First-principles data

NaSi$_{2}$N$_{3}$ [Cmc2$_{1}$], T = 600 K by r2SCAN => 100 × F$_{cubic}$/F$_{harmonic}$ at classical thermal displacements 17, percentage share of four-phonon interactions in the scattering of heat-conducting phonons 10, tunnelling contribution as a percentage of thermal conductivity 4
Y$_{2}$NBr$_{2}$Cl [C2/m], T = 300 K by r²SCAN+rVV10 => ω at 50% κ$_{ph}$ accumulation (100 nm grains) 60 1/cm, ω at 90% κ$_{ph}$ accumulation (100 nm grains) 178 1/cm
ZnSnSbAs [I2$_{1}$2$_{1}$2$_{1}$] by r²SCAN+rVV10 => vibrational free energy at 50 K 25 meV atom⁻¹, vibrational free energy at 100 K 20 meV atom⁻¹, vibrational free energy at 200 K -4 meV atom⁻¹, vibrational free energy at 298 K -39 meV atom⁻¹, vibrational free energy at 600 K -190 meV atom⁻¹, vibrational free energy at 1000 K -450 meV atom⁻¹
perovskite BaZrS$_{3}$ by r²SCAN+rVV10 => root-mean-square displacement of sulfur atoms along a at 298 K 0.111 Å, rms vibrational amplitude of S in the b direction at 298 K 0.108 Å, S c-axis RMS displacement at 298 K 0.109 Å
Cs$_{2}$NaBiCl$_{6}$ [Fm$\bar{3}$m], conduction-band electrons by HSE06 + spin-orbit coupling => thermopower S with 1e+18 carriers/cm³ at room temperature -564 uV/K, thermopower S with 1e+19 carriers/cm³ at room temperature -368 uV/K, thermopower S with 1e+20 carriers/cm³ at room temperature -191 uV/K, thermopower S with 1e+21 carriers/cm³ at room temperature -84 uV/K
phenakite-type Li$_{2}$BeF$_{4}$ by r2SCAN => average on-site IFC (Li) 86 N/m, average on-site IFC (Be) 303 N/m, average on-site IFC (F) 144 N/m
CsNdS$_{2}$ [P6$_{3}$/mmc] by r²SCAN+rVV10 => √⟨u²⟩ per Cartesian component for Cs at 0 K 0.046 Å, √⟨u²⟩ per Cartesian component for Nd at 0 K 0.036 Å, √⟨u²⟩ per Cartesian component for S at 0 K 0.053 Å
Y$_{2}$GeWO$_{8}$ [I$\bar{4}$] by r2SCAN => ordinary refractive index 2.068, refractive index for polarisation parallel to the c-axis 2.003
SrCaGa2N2 [P4mm], at 600 K by r2SCAN (remark: metallic, and in good metals electrons carry most of the heat; the lattice part leaves out scattering by electrons, so may be too high) => κ$_{ph}$ ∥ a 1.4 W m-1 K-1, b-axis lattice thermal conductivity 1.4 W m-1 K-1, lattice thermal conductivity along the c axis 0.84 W m-1 K-1
AgRuSbO6 [C2/c] by HSE06 => optical permittivity ε$_{opt}$ 7.11, optical refractive index 2.67, refractive index anisotropy (Δn) 0.526, sub-gap reflectivity R 0.207, electronic polarizability α$_{e}$ 18.0 Å³ per formula unit
Co2Al5 [P63/mmc] by r2SCAN => √⟨u²⟩ per Cartesian component for Co at 0 K 0.038 Å, √⟨u²⟩ per Cartesian component for Al at 0 K 0.050 Å
MgP [P4$_{2}$/mnm] by r2SCAN (remark: without LO-TO splitting) => highest-frequency Γ mode without LO–TO splitting 447 1/cm
Ba$_{4}$Sn$_{3}$O$_{10}$ [I4/mmm] by r2SCAN => conduction-band Fröhlich electron–phonon coupling constant 1.71, electron polaron binding energy E$_{p}$ 98 meV, electron polaron effective mass 0.48 m_e, effective LO phonon energy ħω_LO 56 meV
Sr$_{4}$PtO$_{6}$ [R$\bar{3}$c], T = 600 K by r2SCAN => 100 × F$_{cubic}$/F$_{harmonic}$ at classical thermal displacements 23, percentage share of four-phonon interactions in the scattering of heat-conducting phonons 10, tunnelling contribution as a percentage of thermal conductivity 23
NaCeSe2 [R-3m] by r²SCAN+rVV10 and HSE06 => centre of the most intense infrared absorption band 141 1/cm, maximum IR mode intensity 647 km/mol, sum of IR intensities 930 km/mol, highest polar LO phonon frequency 220 1/cm
BaBiO(AsO4) [P-1] by r2SCAN => volume per atom 17 Å³/atom